Calculated properties

## Pt$_{4}$SSe$_{4}$Te$_{3}$ (Pm, no. 6)
BEEF-vdW results
calculated band gap: 0.00 eV

## CdCs$_{2}$AsH(100) surface (P2$_{1}$/m, no. 11), 14.5 Å thin film
N12-SX results
VBM depth below vacuum: 2.22 eV

## ordered Sn$_{0.5}$Ge$_{0.5}$Se (Cm, no. 8), neutral Ge vacancy (site 1 of 4), 48-atom supercell, elemental reference states
DFT (PBEsol) results
remark: doubtful: it relaxed to a cell whose proportions differ from the given one's by over 8%
formation energy E$_{f}$: 0.25 eV

## ScNi$_{2}$B (scandium nickel boride) (P3$_{2}$12, no. 153), Ag-for-Ni substitution, site fraction 1/18
r2SCAN meta-GGA results
ΔE$_{sub}$: 1.69 eV

## BeZnS2 (Pna21), Sb substituting for Zn, 1 in 8
HSEsol results
calculated largest E$_{g}$ near the Fermi energy: 1.104 eV
calculated gap between the highest occupied and lowest unoccupied levels: 1.104 eV
net spin magnetic moment per cell: 1 μB
maximum local spin moment: 0.324 μB

## Ca2AgGa3Ge4 (P-4m2)
r2SCAN meta-GGA results
near-Fermi-level density of states (DOS, window half-width ≈ 0.4 eV): 0.295 states/eV per atom

## Y$_{2}$RhAl$_{4}$Ge$_{2}$ (yttrium rhodium aluminum germanide) (I4/mmm, no. 139)
DFT (PBEsol) results
elastic tensor component C$_{33}$: 204.8 GPa
elastic tensor component C$_{44}$: 55.18 GPa
Poisson's ratio (Voigt–Reuss–Hill average): 0.244
longitudinal wave velocity of the polycrystalline aggregate: 5.824 km s⁻¹
transverse acoustic velocity v$_{T}$ in polycrystalline form: 3.389 km s⁻¹
θ$_{D}$^el: 421.5 K

## Ca-Cu compound Ca$_{4}$Cu (Cc, no. 9), Ag-for-Cu substitution, site fraction 1/6
HSE06 hybrid DFT results
near-Fermi-level density of states (DOS, window half-width ≈ 0.4 eV): 0.744 states/eV per atom